Crystal	Symmetry	System	Functional	Result
ZrTa3Al2C2	P3m1	-	r2SCAN meta-GGA	electronic density of states near the Fermi level (within about 0.2 eV) 0.323 states/eV per atom
WRuNiSi$_3$ (tungsten ruthenium nickel silicide)	R3m, No. 160	(11$\bar{2}$0)-oriented surface, 3.9 Å thick film	DFT-LDA	electronic density of states near the Fermi level (within about 0.2 eV) 0.800 states/eV per atom
LaIrGe2	Cmcm	(001) surface, 6.6 Å film	r2SCAN meta-GGA	electronic density of states near the Fermi level (within about 0.2 eV) 0.445 states/eV per atom
Zr$_2$NiSi$_2$ (zirconium nickel silicide)	C2/m, No. 12	-	EV93	electronic density of states near the Fermi level (within about 0.2 eV) 0.591 states/eV per atom
Pd3Au	I4/mmm	(100) surface, 5.9 Å film	v2-sregTM	electronic density of states near the Fermi level (within about 0.2 eV) 1.750 states/eV per atom
B2 ZnEr	Pm$\bar{3}$m, No. 221	-	BEEF-vdW	electronic density of states near the Fermi level (within about 0.2 eV) 2.792 states/eV per atom; average v$_F$ 1.054 10⁵ m/s; spin polarisation of the electronic states near the Fermi level -77.87 %; largest on-site spin moment 2.415 μB
Ir-Pt compound IrPt$_8$	I4/mmm, No. 139	(110)-oriented surface, 5.9 Å thick film	DFT (PBEsol)	electronic density of states near the Fermi level (within about 0.2 eV) 1.665 states/eV per atom
Ti-Fe-Rh compound Ti$_4$FeRh	P4/mmm, No. 123	(101)-oriented surface, 5.7 Å thick film	BEEF-vdW	electronic density of states near the Fermi level (within about 0.2 eV) 1.086 states/eV per atom
Ti2Rh3Cu	P-3m1	(10-10) surface, 11.1 Å film	HISS	electronic density of states near the Fermi level (within about 0.2 eV) 0.413 states/eV per atom
In2Se	-	(001) film, about 9 Å thick, with Li for the outermost In	r2SCAN meta-GGA	electronic density of states near the Fermi level (within about 0.2 eV) 0.110 states/eV per atom
TiNb3C2As2	P3m1	-	HSE06 hybrid DFT	electronic density of states near the Fermi level (within about 0.2 eV) 0.230 states/eV per atom
Lu-Ni compound LuNi	-	(010) film, around 8 angstroms thick, outermost lutetium swapped out for scandium	PBEsol+SOC	electronic density of states near the Fermi level (within about 0.2 eV) 0.812 states/eV per atom